DD-RSH-CAM gives Ba on the Al site in ordered In0.25Al0.75As (space group P-43m) (alloy with an ordered atomic arrangement) a shortest Ba–As bond length, q = -1 of 3.00 Å and a Ba off-site displacement, q = -1 of 0.63 Å.